Calculated properties

Calculations on hexagonal TiSTe [#186] with rev-vdW-DF2 yield a calculated band gap of 0.00 eV.
Calculations on HgIn4As4Se [R3m] with r²SCAN (remark: without LO-TO splitting) yield a highest zone-center phonon of 224 cm-1.
With r²SCAN+SOC, we obtain for tetragonal Rh3Zn [#123] a density of states within about 0.2 eV of the Fermi level of 1.067 states/eV per atom.
Calculations on SrNiGaGe2 [I4mm] with r²SCAN yield a formation energy of -0.48 eV/atom.